Simulation summary

Task: estimate the TASK result for In2CS (P-4m2).
Answer: hole effective mass (harmonic mean over directions) 0.315 mₑ